[PBEsol] S interstitial at the asymmetric Σ75 (3 4̄ 0)/(2 1̄1 10) grain boundary in fcc Cu (misorientation 52.2°), MLIP stability rank 33/62 (rank 1 most stable), solute coverage 1.04 atoms/nm² (remark: not checked against measurements; the solute changed the boundary's structure): segregation energy E_seg, referenced to the lowest-energy site in bulk Cu (negative means segregation is favorable) = -0.42 eV
[r2SCAN] Al diffusion along the coincidence interface of Cu(111) with Ta-terminated WC-type TaN(0001), 4:3 surface unit cells, twist angle 30°, in-plane strain in TaN of -0.6% and -0.6% (remark: this method missed its lab check; an idealized interface): segregation energy referenced to the solute's lowest-energy site in bulk Cu (negative values favor segregation) = -0.18 eV